Formula & Space group & Method & Remark & Maximum zone-center phonon frequency (no LO-TO splitting) [cm⁻¹] \\
\hline
TiBrCl & P4/nmm, #129 & PBE & without LO-TO splitting & 220 \\